Simulation summary

## tetragonal Cu4MnSe4 (No. 121), external pressure of 4 GPa
r²SCAN results
frequency of the lowest Γ-point optical mode (negative values denote imaginary frequencies): 62.12 cm⁻¹

## monoclinic Nb2Ni3Pt (No. 5)
r²SCAN results
atomic volume: 13.7 Å³/atom